When a (11-20)-oriented trigonal ordered Rb0.5K2.5P surface (P3m1) (film thickness 8.5 Å) is calculated with HSE06, the surface energy is 0.25 J/m².
When Ga incorporated on the Zn sublattice (GaZn) (14-fold site) in monoclinic LaPd4Zn8 (C2/m) (1 of 16 replaced) is calculated with PBEsol, the density of states within about 0.4 eV of the Fermi level is 0.460 states/eV per atom.
We ran vdW-DF2 on monoclinic MnAg4Au4Cu2 (Cm) and found that its density of states within about 0.4 eV of the Fermi level is 0.331 states/eV per atom, its spin polarisation near the Fermi level is -17.90 % and its largest spin moment on one atom is 3.785 μB.
We ran r²SCAN on Ga incorporated on the Al sublattice (GaAl) (4-fold site) in tetragonal CaAgAl6 (P4/mmm) (1 of 24 replaced) and found that its lattice constant a is 4.279 Å, its lattice constant c is 8.686 Å, its mean distance from the doped site to its 4 nearest neighbours is 2.630 Å and its change in volume per atom is -0.108 %.
When MnIr5 (Cmmm) is calculated with PBEsol, the bulk modulus is 341 GPa.
When Ag incorporated on the Pt sublattice (AgPt) in tetragonal PtPd2Al (I4/mcm) (1 of 8 replaced) is calculated with r²SCAN, the substitution energy is 0.64 eV.
When a (100) film of Ta2WTiC4 (thickness ≈ 9 Å, V substituted for the outermost Ti) is calculated with HSE06, the calculated band gap is 0.00 eV.
When a neutral vacancy on the Al sublattice (VAl) (site 1 of 4) in tetragonal Al7P2As5 (I-4m2) (70-atom host supercell, chemical potentials taken from the elemental phases) is calculated with r2SCAN+D4 (remark: doubtful: it includes the strain energy of another functional's geometry), the formation energy is 4.68 eV.
When a (100)-oriented tetragonal KAg2SbSe4 surface (I-42m) (film thickness 17.5 Å) is calculated with r²SCAN, the electron affinity is 4.23 eV.
When a (110)-oriented cubic ordered Ba0.5Sr0.25Ca0.25 surface (F-43m) (film thickness 13.3 Å) is calculated with r2SCAN+SOC, the calculated band gap is 0.00 eV.
When vanadium incorporated on the Ti sublattice in cubic TiCu2 (Fd-3m) (1 of 8 replaced) is calculated with PET-OMat-S (machine-learned potential), the substitution energy is 0.41 eV.
We ran PET-OMat-S (machine-learned potential) on monoclinic Au8Ag3 (C2/m) and found that its formation energy is -0.06 eV per atom.
When Sn incorporated on the Cu sublattice (SnCu) in chalcopyrite CuBSe2 (1 of 8 replaced) is calculated with HSE06 (remark: doubtful: it includes the strain energy of another functional's geometry), the substitution energy is 3.90 eV.
We ran optB86b-vdW on orthorhombic MoPt2 (Cmcm) and found that its density of states within about 0.4 eV of the Fermi level is 0.598 states/eV per atom.
We ran r2SCAN+SOC on Sb incorporated on the Sn sublattice (SbSn) (site 2 of 3) in orthorhombic ordered Sn0.6Ge0.4 (F222) (1 of 18 replaced) and found that its density of states within about 0.4 eV of the Fermi level is 0.171 states/eV per atom.
When tetragonal Zn3GaO4 (I-42m) is calculated with r²SCAN, the density of states within about 0.4 eV of the Fermi level is 0.100 states/eV per atom.